Computed values

| formula | theory | d(ad–Co), shortest, most stable site [Å] | adsorption height at the most stable site, measured from the clean surface's topmost atom [Å] | Bader charge at the lowest-energy site [e] | unsigned Hirshfeld spin moment of the adatom in its ground-state adsorption site [μB] | energy cost of moving from the fcc to the hcp hollow [eV] |
|---|---|---|---|---|---|---|
| a single Au adatom on Co(0001) | RPBE | 2.60 | 2.15 | -0.33 | 0.11 | -0.028 |